When BaCu2O2 [I4/mmm] is calculated with DFT-r2SCAN (remark: doubtful), the formation energy from the elements is -1.2 eV per atom.
When Ti2VCN2 [I4mm, No. 107] is calculated with DFT-PBE (remark: doubtful: it includes the strain energy of another functional's geometry), the formation energy from the elements is -1.2 eV per atom.
When NaN3 [R-3m] (started as R3m) is calculated with PET-OMat-S (machine-learned potential), the formation energy from the elements is -0.2 eV per atom. Experiment gives it a formation enthalpy of 21.71 kJ/mol (298 K).
We ran PBE+D3(BJ) on LiAlGe [I4_1md, No. 109] and found that its formation energy from the elements is 0.0 eV per atom.
We ran DFT-r2SCAN on LiLuO2 [I4_1/amd, No. 141] and found that its formation energy from the elements is -3.2 eV per atom.
When WGeSi [P4/nmm, No. 129] is calculated with DFT-PBE (remark: doubtful: it includes the strain energy of another functional's geometry), the formation energy from the elements is -0.1 eV per atom.
We ran SCAN on Sb2AlNAs2 [I-4m2, No. 119] (remark: doubtful: it includes the strain energy of another functional's geometry) and found that its formation energy from the elements is 0.3 eV per atom.
We ran DFT-PBE on ordered Sc0.5Al0.5N [P-4m2, No. 115] and found that its formation energy from the elements is -1.4 eV per atom.